Simulation summary

## Cd2SSe (space group No. 156), S_{Cd}, 1b site (1/3, 2/3, 0.48), under the growth conditions most favorable for the defect
r2SCAN+rVV10 with HSE06 band edges results
formation energy with Fermi level at valence band top (charge +2): 1.35 eV
formation energy with Fermi level at valence band top (charge +1): 1.50 eV
formation energy with Fermi level at valence band top (charge 0): 2.06 eV
formation energy with Fermi level at valence band top (charge -1): 3.18 eV
formation energy with Fermi level at valence band top (charge -2): 4.68 eV

## Bi3AsTe6 (space group R3m), Te vacancy, site 3a at 0 0 0.7
r2SCAN+rVV10 with HSE06 band edges results
remark: further charges may be stable
transition level above valence band (+2/0): 0.49 eV
transition level below conduction band (+2/0): 0.16 eV

## C4NbTi4 (001) surface (space group No. 87), C4NbTi4-terminated, with C4NbTi4 beneath
DFT (r2SCAN) results
work function: 3.9 eV

## AgCu2PSe4 (space group No. 121), Ni_{Cu}
r2SCAN with HSE06 band edges results
zero phonon line (electron capture at charge +1): 0.74 eV
relaxation energy (electron capture at charge +1): 0.12 eV
mean phonon energy (electron capture at charge +1): 29 meV
lower bound on the Huang Rhys factor (electron capture at charge +1): 4.2
classical barrier to nonradiative capture (electron capture at charge +1): 0.79 eV
emission peak if radiative (electron capture at charge +1): 0.62 eV

## Cd2HgMgS4 (space group No. 121), V_{Cd}, growth conditions giving the lowest defect formation energy
r2SCAN+rVV10 with HSE06 band edges results
formation energy with Fermi level in mid gap: 2.27 eV

## CN3Zr6 (01-12) surface (space group No. 146), terminated by 2 Zr, with 2 N beneath and, on the other side, terminated by 2 Zr, with CN beneath
DFT (r2SCAN) results
mean surface energy: 1.96 J/m²
mean tensile surface stress averaged over directions: 1.9 N/m

## sinoite (disilicon dinitride oxide), H_{O}
hybrid DFT (HSE06) results
remark: further charges may be stable
transition level above valence band (+1/-1): 3.74 eV
transition level below conduction band (+1/-1): 2.85 eV

## AlPSeZn (space group No. 160), Fe_{Zn}
r2SCAN with HSE06 band edges results
remark: further charges may be stable
transition level above valence band (+1/0): 0.74 eV
transition level below conduction band (+1/0): 2.17 eV
transition level above valence band (0/-1): 2.24 eV
transition level below conduction band (0/-1): 0.67 eV

## KAl2Br7 (space group P21/c), (010) surface, ending in 2 Br over KBr2
r2SCAN+rVV10 results
tensile surface stress averaged over directions: -0.1 N/m

## Ge2SeTe (space group No. 160), Ga_{Ge}, at (0, 0, 0.17), Wyckoff 3a
DD-RSH-CAM results
transition level above valence band (0/-1): 0.01 eV
transition level below conduction band (0/-1): 0.35 eV

## Bi2DyIO4 (space group No. 123), Zr_{Dy}, growth conditions giving the lowest defect formation energy
r2SCAN with HSE06 band edges results
formation energy with Fermi level in mid gap: -0.10 eV

## BrCsF (110) surface (space group No. 139), BrCsF-terminated, with BrCsF beneath, from the bulk band edges
r2SCAN+rVV10 results
electron affinity: 3.1 eV

## CdGeN2 (space group Pna21), (100) surface, ending in N over CdGe
DFT (r2SCAN) results
outer atoms move out from slab middle (N): 0.04 Å

## InGaZnO4 (IGZO) (space group No. 10), (V_{In} + Sn_{In}) complex, chemically ordered alloy
DFT (r2SCAN) results
metastable transition level above valence band (0/-1): 0.03 eV

## bixbyite scandium oxide, N_{O}
hybrid DFT (HSE06) results
metastable transition level above valence band (+1/0): 1.87 eV
metastable transition level below conduction band (+1/0): 3.83 eV

## Ca2Se3Sr (space group No. 164), Ca_{i}
hybrid DFT (HSE06) results
transition level above valence band (+2/+1): 2.78 eV
transition level below conduction band (+2/+1): 0.19 eV
transition level above valence band (+1/0): 2.92 eV
transition level below conduction band (+1/0): 0.05 eV